Simulation summary

Task: estimate the DFT (r2SCAN) result for monoclinic Sr2La2O2S3 in C2/m, no. 12.
Answer: lowest ω_opt(Γ) (< 0 if imaginary) 76.67 cm-1, ⟨ε_∞⟩ 4.309 and polarization-averaged long-wavelength refractive index 2.076

Q: What does rVV10 give for rhombohedral MoHf2S6 in R-3, no. 148?
A: The lowest ω_opt(Γ) (< 0 if imaginary) is 60.23 cm-1.

Q: What does hybrid DFT (HSE06) give for NaY2AgSe4 in P2/m (-1% uniaxial strain along [010])?
A: The lowest ω_opt(Γ) (< 0 if imaginary) is 18.88 cm-1.

Task: estimate the DFT-PBEsol result for KLiZnTe2 in P3m1.
Answer: lowest ω_opt(Γ) (< 0 if imaginary) 49.94 cm-1

Q: What does DFT-PBEsol give for rhombohedral AgAl4 in R-3m, no. 166 (under uniaxial strain of -1% in the [11-20] direction)?
A: The lowest ω_opt(Γ) (< 0 if imaginary) is 73.59 cm-1.

Q: What does PET-OMAD-S (machine-learned potential) give for rhombohedral CuSiAsTe in R3m, no. 160?
A: The lowest ω_opt(Γ) (< 0 if imaginary) is 48.97 cm-1.

Q: What does AM05 give for tetra-auricupride (AuCu) (under uniaxial strain of +2% in the [100] direction)?
A: The lowest ω_opt(Γ) (< 0 if imaginary) is 145.8 cm-1.

Task: estimate the DFT-PBEsol result for trigonal Sb3AlN3P in P3m1, no. 156.
Answer: lowest ω_opt(Γ) (< 0 if imaginary) -27.50 cm-1

Task: estimate the DFT (r2SCAN) result for rhombohedral KSbTe2 in R-3m, no. 166.
Answer: lowest ω_opt(Γ) (< 0 if imaginary) 58.64 cm-1

Q: What does DFT (r2SCAN) give for monoclinic CaAl2O4 in P21/m, no. 11 ((001)-plane biaxial strain: -0.8%)?
A: The lowest ω_opt(Γ) (< 0 if imaginary) is 162.8 cm-1.

Q: What does DFT (LDA) give for cubic ScRhNiCd in F-43m, no. 216?
A: The lowest ω_opt(Γ) (< 0 if imaginary) is 149.2 cm-1.

Q: What does r2SCAN+D3(BJ) give for rhombohedral La2SeF2Cl2 in R-3m, no. 166 (+2.4% uniaxial deformation along [1-100], cell otherwise fixed)?
A: The lowest ω_opt(Γ) (< 0 if imaginary) is 52.61 cm-1.